We ran DFT-r2SCAN on Ca3Zn4Ge4 (No. 71) and found that its volume per atom is 19.5 Å³/atom. When CuNpTe2 (No. 14) is calculated with DFT-r2SCAN, the volume per atom is 27.1 Å³/atom. We ran r2SCAN+rVV10 on Sc6FeAs2 (No. 189) and found that its volume per atom is 19.8 Å³/atom. When AgZn2O(BO3) (No. 14) is calculated with DFT-r2SCAN, the volume per atom is 13.8 Å³/atom. When Zr3Cu2Zn (No. 227) is calculated with DFT-r2SCAN, the volume per atom is 17.4 Å³/atom. We ran DFT-r2SCAN on Bi24O33(AsO4)2 (No. 16) and found that its volume per atom is 16.3 Å³/atom. We ran r2SCAN+rVV10 on Ta3O6N (No. 8) and found that its volume per atom is 13.7 Å³/atom. We ran r2SCAN+rVV10 on CdGaSbTe (Pca21) and found that its volume per atom is 31.3 Å³/atom.